Calculated properties

In3Ge (space group I4/mmm) by PET-OMat-S (machine-learned potential) (remark: doubtful: it relaxed to a cell whose proportions differ from the given one's by over 8%) -> heat of formation 0.09 eV per atom
tetragonal LaYS2 (space group No. 123) by PBEsol -> ρ0λ averaged over transport directions 10.40 10⁻¹⁶ Ω m², (ρλ)_ab 10.56 10⁻¹⁶ Ω m², c-axis resistivity–mean free path product 10.11 10⁻¹⁶ Ω m², Poisson's ratio νH in the Hill approximation 0.307, speed of sound (longitudinal, polycrystalline) 5.310 km s⁻¹, transverse elastic wave velocity in the polycrystal 2.803 km s⁻¹
cubic LuNbO4 (space group No. 216) by r2SCAN (remark: without LO-TO splitting) -> ω_max(Γ) 968 1/cm
tetragonal Cs2CaMgAs2 (space group No. 115) by PBEsol -> second-order elastic constant C33 30.93 GPa, second-order elastic constant C44 9.74 GPa, Poisson's ratio νH in the Hill approximation 0.244, speed of sound (longitudinal, polycrystalline) 3.184 km s⁻¹, transverse elastic wave velocity in the polycrystal 1.852 km s⁻¹, Debye temperature ΘD from the average sound velocity 191.4 K
tetragonal ZrTaRu2 (space group No. 123) by PBEsol -> heat of formation -0.46 eV per atom
rhombohedral Mg2AlIn3Se8 (space group No. 166) by r2SCAN -> volumetric mass density 4.979 g/cm³, mean nearest-neighbor separation 2.613 angstrom, cell length a 7.934 angstrom, c 19.30 angstrom, average nearest-neighbor distance around Al (CN = 6) 2.610 angstrom, average nearest-neighbor distance around In (CN = 6) 2.744 angstrom
rhombohedral InGeTe2 (space group No. 166), +3% biaxial strain in the (0001) plane by r2SCAN -> V/N 29.1 Å3/atom
CdV2O6 (space group Amm2), on the lattice of ZnV2O6 by HSE06 -> computed minimum direct energy gap 3.434 eV
monoclinic SnSi3 (space group No. 10) by r2SCAN -> volumetric mass density 3.588 g/cm³, mean nearest-neighbor separation 2.413 angstrom, cell length a 7.009 angstrom, lattice constant b 4.046 angstrom, c 7.039 angstrom, β (conventional cell) 109.7 deg
AlBAs2 (space group P-4m2), +0.8% uniaxial strain along [001] by PBEsol -> energy difference ΔE with respect to the unstrained lattice 0.535 meV atom⁻¹, axial stress under uniaxial loading (tensile positive) 1.224 GPa
orthorhombic InAl2PAs2 (space group No. 44), at 1 GPa by MS1 -> computed band gap 1.95 eV
GeGaAsTe (space group P3m1) by PET-OMAD-S+D3(BJ) (machine-learned potential) (remark: doubtful: it relaxed to a cell whose proportions differ from the given one's by over 8%) -> isotropic shear modulus μ (Hill approximation) 23.94 GPa, VRH Young's modulus 60.22 GPa, second-order elastic constant C11 98.63 GPa, second-order elastic constant C12 29.30 GPa, second-order elastic constant C13 29.63 GPa, second-order elastic constant C33 38.83 GPa
ZrTiSnS6 (space group P3m1), +2% uniaxial strain along [11-20] by rVV10 -> axial stress under uniaxial loading (tensile positive) 2.207 GPa
wurtzite ZnS (space group No. 186), +2% biaxial strain in the (10-10) plane, other dimensions held by r2SCAN -> energy difference ΔE with respect to the unstrained lattice 8.348 meV atom⁻¹, average in-plane stress (σxx + σyy)/2 (tensile > 0) 3.452 GPa
orthorhombic Fr2Cs2CuBr3 (space group No. 65) by PET-MAD-S 1.6+D3(BJ) (machine-learned potential) -> transverse elastic wave velocity in the polycrystal 1.124 km s⁻¹, Debye temperature ΘD from the average sound velocity 103.2 K
tetragonal Zn2InGa (space group No. 123) by SevenNet-l3i5 (machine-learned potential) -> second-order elastic constant C11 40.63 GPa, second-order elastic constant C12 54.95 GPa, second-order elastic constant C13 41.73 GPa, second-order elastic constant C33 59.07 GPa, second-order elastic constant C44 -10.94 GPa